| formula | space group | system | theory | remark | energy of NH3's fragments side by side in r2SCAN [eV] |
|---|---|---|---|---|---|
| ScCuGe2(001) surface | P4/nmm | - | r²SCAN | on the Sc side of (001), nearest to Sc | -0.74 |
| Tm3Cu4Ga4 | Immm | (121) surface | r²SCAN | on (121), nearest to Cu and Ga | -1.71 |
| LuMn2Si2(001) surface | I4/mmm | - | r²SCAN | on the Lu side of (001), nearest to Lu | -1.66 |